Simulation summary

r2SCAN+U run on Zn₃Mn₅O₈ [R3̄m] finished: energy of formation = -1.82 eV per atom
strained cells' stresses (r2SCAN) run on CuAuAl2Te4 [I-4], temperature: 600, bands: hse06, carriers: electrons, doping: 19 finished: longitudinal modulus, as AMSET was given it = 86 GPa
G₀W₀@r2SCAN run on Ti₃Pd₂CdO [Fd3̄m], start: r²SCAN finished: lifetime of electrons at 2 eV by G0W0 = 2.4 fs, inelastic mean free path of electrons at 2 eV by G0W0 = 0.2 nm, lifetime of holes at 2 eV by G0W0 = 4.3 fs, inelastic mean free path of holes at 2 eV by G0W0 = 0.7 nm, inelastic mean free path of electrons at 5 eV by G0W0 = 0.3 nm
r2SCAN+rVV10 run on HgWS₂ [R3m] (remark: with spin-orbit coupling) finished: energy above competing phases = 40 meV/atom